We ran r2SCAN meta-GGA on F trapped at a vacancy of Al in Ni3Al (space group Pm-3m) (F next to 1 Al and 2 Ni, one Ni atom moved from its own site to a site of Al) (remark: run without spin, though r2SCAN would give the crystal moments) and found that its vibrational energy ħω of F in the fixed host (lowest of three modes) is 14 meV, its vibrational energy ħω of F in the fixed host (middle of three modes) is 25 meV and its vibrational energy ħω of F in the fixed host (highest of three modes) is 41 meV. When F trapped at a vacancy of Ir in IrAl (space group Pm-3m) (F next to 6 Al) is calculated with r2SCAN meta-GGA (remark: the real crystal is probably full of vacancies, unlike this ideal one), the vibrational energy ħω of F in the fixed host (lowest of three modes) is 21 meV, the vibrational energy ħω of F in the fixed host (middle of three modes) is 27 meV and the vibrational energy ħω of F in the fixed host (highest of three modes) is 30 meV. When F trapped at a vacancy in Ti (space group P63/mmc) (F next to 5 Ti) is calculated with r2SCAN meta-GGA, the vibrational energy ħω of F in the fixed host (lowest of three modes) is 31 meV, the vibrational energy ħω of F in the fixed host (middle of three modes) is 42 meV and the vibrational energy ħω of F in the fixed host (highest of three modes) is 45 meV. When the V_Al–F complex in OsAl (space group Pm3̄m) (F coordinated by 2 Al, one Os displaced from its lattice site onto the Al sublattice) is calculated with r2SCAN meta-GGA, the vibrational energy ħω of F in the fixed host (lowest of three modes) is 9 meV, the vibrational energy ħω of F in the fixed host (middle of three modes) is 26 meV and the vibrational energy ħω of F in the fixed host (highest of three modes) is 39 meV.